DFT results

With r²SCAN, we obtain for interstitial Ru in wurtzite BeO (P63mc) (remark: the spin is unsure; a lower state may be missing) a local magnetic moment on the Ru atom in charge state +1, within its PAW sphere of 0.78 Bohr magnetons and a local magnetic moment on the Ru atom in charge state -1, within its PAW sphere of 0.72 Bohr magnetons.
Calculations on interstitial ruthenium (Ru(i)) in ordered Ga0.125Al0.875N (Cm) (an ordered alloy) with r²SCAN (remark: the spin is unsure; a lower state may be missing) yield a local magnetic moment on the Ru atom in charge state +1, within its PAW sphere of 0.72 Bohr magnetons and a local magnetic moment on the Ru atom in charge state -1, within its PAW sphere of 0.66 Bohr magnetons.
With r²SCAN, we obtain for ruthenium substituting for scandium (RuSc) in ordered Sc0.125Al0.875N (Cm) (an ordered alloy) (remark: the spin is unsure) a local magnetic moment on the Ru atom in charge state +2, within its PAW sphere of 0.64 Bohr magnetons, a local magnetic moment on the Ru atom in charge state 0, within its PAW sphere of 0.67 Bohr magnetons and a local magnetic moment on the Ru atom in charge state -2, within its PAW sphere of 2.07 Bohr magnetons.
Calculations on Ru on Hf's site in HfO2 (Pca21) with r²SCAN (remark: the spin is unsure) yield a local magnetic moment on the Ru atom in charge state -1, within its PAW sphere of 0.87 Bohr magnetons.
Calculations on ruthenium substituting for silicon (RuSi) in disilicon dinitride oxide (Cmc2_1) with r²SCAN (remark: the spin is unsure) yield a local magnetic moment on the Ru atom in charge state -1, within its PAW sphere of 0.75 Bohr magnetons, a local magnetic moment on the Ru atom in charge state -3, within its PAW sphere of 0.75 Bohr magnetons and a local magnetic moment on the Ru atom in charge state -4, within its PAW sphere of 1.44 Bohr magnetons.
Calculations on interstitial ruthenium (Ru(i)) in B-tantalum pentoxide (C2/c) with r²SCAN (remark: the spin is unsure; a lower state may be missing) yield a local magnetic moment on the Ru atom in charge state +6, within its PAW sphere of 1.39 Bohr magnetons, a local magnetic moment on the Ru atom in charge state +5, within its PAW sphere of 2.01 Bohr magnetons, a local magnetic moment on the Ru atom in charge state +4, within its PAW sphere of 1.47 Bohr magnetons and a local magnetic moment on the Ru atom in charge state +3, within its PAW sphere of 0.80 Bohr magnetons.
Calculations on interstitial Ru in ferroelectric LiNbO3 (R3c) with r²SCAN (remark: the spin is unsure; a lower state may be missing; the guest may have taken a host atom's site) yield a local magnetic moment on the Ru atom in charge state +3, within its PAW sphere of 0.84 Bohr magnetons.
With r2SCAN+rVV10, we obtain for ruthenium substituting for boron (RuB) in h-boron nitride (remark: the spin is unsure) a local magnetic moment on the Ru atom in charge state 0, within its PAW sphere of 0.73 Bohr magnetons and a local magnetic moment on the Ru atom in charge state -2, within its PAW sphere of 0.48 Bohr magnetons.